First-principles data

- trigonal In2ScN3 in P-3m1, no. 164: DFT-r2SCAN (remark: without LO-TO splitting) top zone-centre optical mode 603 cm^-1
- MgGaAsO in Pca21: DFT-r2SCAN V/N 16.8 Å³ per atom
- Cu2CdSnTe4 in I-42m, +1.6% uniaxial strain along [001]: DFT-PBEsol V/N 29.5 Å³ per atom
- tetragonal ZnCu2Ni in P4/mmm, no. 123: PET-OMAD-S (machine-learned potential) (remark: without LO-TO splitting) top zone-centre optical mode 259 cm^-1
- Lu2ScF9 in R-3: PET-MAD-S 1.6 (machine-learned potential) G_Hill 44.30 GPa, E_VRH 114.4 GPa, highest zone-center phonon frequency of the computed cell 565.1 cm^-1, E_mix (ref. LuF3 and ScF3, both P-3m1) -0.837 meV atom⁻¹, Poisson's ratio (Hill) 0.291, polycrystalline longitudinal sound velocity 5.024 km s⁻¹
- In4NP2Sb in P-4m2: DFT-HSE06 bulk modulus K 72 GPa
- trigonal Sr2SCl2 in P-3m1, no. 164: r2SCAN+rVV10 (remark: doubtful) directionally averaged hole effective mass (harmonic mean) 1.291 m₀
- monoclinic TlWOBr4 in C2/m, no. 12, +1.6% biaxial strain in the (100) plane: rVV10 (remark: doubtful: two programs disagree under rVV10) strain energy per atom 5.598 meV atom⁻¹
- monoclinic Ti2HfHg3N6 in C2/m, no. 12: RS-DDH calculated lowest direct bandgap 1.720 eV
- hexagonal Al3ZnSr3Si2 in P-62m, no. 189: PBEsol+D3(BJ) heat of formation -0.34 eV/atom
- Cd5S2Se2Te in I-4m2: PET-OMat-S (machine-learned potential) frequency of the lowest Γ-point optical mode (negative values denote imaginary frequencies) 31.48 cm^-1, orientation-averaged phonon thermal conductivity at room temperature 4.327 W/m·K, κ_L (⊥ c, 300 K) 4.950 W/m·K, directionally averaged lattice thermal conductivity at room temperature without isotope scattering 4.381 W/m·K
- rhombohedral CoAlF6 in R-3, no. 148: MACE-MPA-0 (machine-learned potential) second-order elastic constant C44 57.04 GPa, Poisson's ratio (Hill) 0.120, polycrystalline longitudinal sound velocity 5.763 km s⁻¹, shear sound speed (polycrystalline) 3.787 km s⁻¹, Debye temperature from elastic wave velocities 525.3 K
- wurtzite SiC, +3% shear strain between [1-100] and [0001]: DFT-HSE06 calculated bandgap energy 3.17 eV; vs expt.: unstrained SiC (2H, P63mc): band gap 3.2 eV
- monoclinic CsSbO2 in C2/c, no. 15: AM05 V/N 24.2 Å³ per atom
- tetragonal Cu3RuY4 in P4/mmm, no. 123: PET-OMat-S (machine-learned potential) frequency of the lowest Γ-point optical mode (negative values denote imaginary frequencies) 53.13 cm^-1
- rhombohedral H3OI in R3m, no. 160: DFT (LDA) (remark: doubtful: it relaxed to a cell whose proportions differ from the given one's by over 8%) frequency of the lowest Γ-point optical mode (negative values denote imaginary frequencies) 157.0 cm^-1